Computed values

[DFT-r2SCAN] hydrogen solute at the Σ11[1-10](113) symmetrical tilt grain boundary in face-centered cubic aluminum, one solute per 0.93 nm² of boundary area (remark: not checked against measurements): energy change on moving the solute from an interstitial site in bulk Al to its most stable site on either fracture surface = -0.80 eV
[DFT-r2SCAN] C at the coincidence interface of Al(111) with Al2-terminated α-Al2O3(0001), one solute atom per 0.83 nm², matched at 3:1 surface cells, rotated by 30°, Al2O3 strained by 2.8% and 2.8% (remark: not checked against measurements; an idealized interface, with no sites tried inside the Al2O3; the interface's composition is only metastable; a lower, rearranged form isn't counted; the fracture surfaces are metastable; the conductor would break within itself first): fracture-surface segregation energy of an interstitial solute relative to bulk Al, solute on the Al side (negative if bound) = -0.26 eV